{"formula": "Mo self-diffusion along the Σ5 (210)[001] symmetric tilt grain boundary in bcc Mo", "xc": "DFT-PBEsol", "remark": "the same calculation in r2SCAN missed its lab check", "Mo vacancy formation energy [eV]": 0.59}